CuMn2O6 in Pnnm
functional: r2SCAN+U
total magnetic moment per atom: 0.33 μ_B/atom

K1 O2 Sm1 in R-3m, rhombohedral
functional: r2SCAN
heat of formation: -2.91 eV atom⁻¹

Cu1 O2 Rb1 in Cmcm, orthorhombic
functional: r2SCAN+U
heat of formation: -1.12 eV atom⁻¹

Sc2Ti2O7 in Fd-3m
functional: r2SCAN
total magnetic moment per atom: 0.00 μ_B/atom

Fe2 O6 W1 in Pbcn, orthorhombic
functional: r2SCAN+U
heat of formation: -1.91 eV atom⁻¹

Sr3As14 in P21/c
functional: r2SCAN
total magnetic moment per atom: 0.00 μ_B/atom

Ga2 Ge1 O5 in Cmcm, orthorhombic
functional: r2SCAN
B0: 208 GPa

Co5 Si3 in P6₃/mcm, hexagonal
functional: r2SCAN
heat of formation: -0.31 eV atom⁻¹